First-principles data

We ran HSE06 on the magnesium–vacancy complex (Mg_{Ga}–V_{Ga}) in hexagonal gallium mononitride (spin-polarized, total moment 2 μB at charge state +2 and 1 μB at charge state +1) (remark: the same atoms are lower as another defect) and found that its mass-weighted displacement ΔQ between the charge states (+2/+1) is 2.03 amu^½ Å and its largest displacement of an atom between the charge states (+2/+1) is 0.21 Å.

When Al(CH3CH(CH2)CH3)(acac) adsorbed on Al/Ru-terminated RuAl(110) (acac: acetylacetonate) is calculated with r2SCAN+rVV10//rev-vdW-DF2 (remark: the same calculation in rev-vdW-DF2 missed its lab check; the slab's lower magnetic state isn't used), the formation energy (against Al(s), CH4(g), H2O(g) and H2(g)) is 4.19 eV.

We ran r2SCAN on an In atom occupying an Zr site in amorphous Cu50Zr50 (mean value over the sites sampled) (remark: not checked against measurements; a learned potential made the glass; only 1 site gave a value; sites were chosen for an easy hop of the host's atom) and found that its binding energy to a neighbouring Zr vacancy (positive if they attract) is 0.08 eV and its barrier to hop into a neighbouring Zr vacancy is 0.48 eV.

We ran HSEsol on the chlorine–sodium complex (Cl_{O}–Na_{Cu}) in cuprite red copper oxide (lowest-energy structure taken separately for each charge) (remark: not checked against measurements) and found that its relaxation volume (charge +1, Fermi level at the valence band top) is 25.9 Å³, its relaxation volume (charge +1, Fermi level at the conduction band bottom) is 29.5 Å³, its slope of the formation energy with tensile biaxial strain in the (001) plane (charge +1, Fermi level at the valence band top, minimum over orientations) is -54 meV/%, its slope of the formation energy with tensile biaxial strain in the (001) plane (charge +1, Fermi level at the valence band top, maximum over orientations) is -51 meV/%, its slope of the formation energy with tensile strain under uniaxial stress along [110] (charge +1, Fermi level at the valence band top, minimum over orientations) is -25 meV/% and its slope of the formation energy with tensile strain under uniaxial stress along [110] (charge +1, Fermi level at the valence band top, maximum over orientations) is -8 meV/%.

We ran HSE06 + one-dimensional multiphonon theory on palladium replacing indium (Pd_{In}) in cubic indium monophosphide (space group F-43m, #216) (spin-polarized, total moment 2 μB at charge state -1 and 1 μB at charge state -2) (remark: the spin is unsure; other routes probably dominate; such values missed their lab check badly, and real capture can be far faster) and found that its direct multiphonon capture cross-section at 300 K (electron capture at charge -1) is 3.1e-20 cm², its direct multiphonon capture cross-section at 150 K (electron capture at charge -1) is 2.8e-20 cm², its direct multiphonon capture cross-section at 450 K (electron capture at charge -1) is 3e-20 cm², its direct multiphonon capture coefficient at 300 K (electron capture at charge -1) is 1.3e-12 cm³/s and its activation energy of the capture cross-section near 300 K (electron capture at charge -1) is 0.00 eV.

When osmium replacing aluminum (Os_{Al}) in α-aluminum(III) oxide (space group R-3c, #167) (charge +1, spin 1, about C1 symmetry, nucleus: O with 3 Al at 1.90 to 2.07 Å and 1 Os at 1.98 Å, 1.98 Å from the atom with the most spin) is calculated with HSE06 (remark: not fully relaxed), the principal ¹⁷O hyperfine value (smallest in size) is -4.14 MHz, the principal ¹⁷O hyperfine value (middle in size) is 4.77 MHz, the principal ¹⁷O hyperfine value (largest in size) is -8.79 MHz and the core-polarization part of the isotropic ¹⁷O hyperfine coupling is 4.14 MHz.

We ran RPBE//r2SCAN+rVV10 on the removal of one surface atom as CoO(g) on initially adsorbate-free CoSi2(111) with an outermost Si-Co-Si trilayer, bearing 24.6 adsorbed O atoms per nm² (in-plane supercell area: 1.10 nm2) (remark: not checked against measurements; a rebuilt layer, which a real surface needn't reach; an upper bound; the slab may be too thin) and found that its removal energy (at the easiest site found, with any ligands taken from the surface) is 6.82 eV.

When a top Al atom (originally bonded to 6 F) carrying 3 OiPr (the surface has 3 F fewer) on α-AlF3(01-12) at its sixfold site (1.92 nm² cell) is calculated with r2SCAN+rVV10 (remark: a state may be metastable), the Bader charge of the Al atom is 2.63 e, the total Bader charge of the ligands is -2.44 e, the outward displacement of the Al atom is 0.32 Å, the length of the Al atom's shortest bond to the surface is 1.92 Å and the number of the Al atom's remaining bonds to the surface is 3.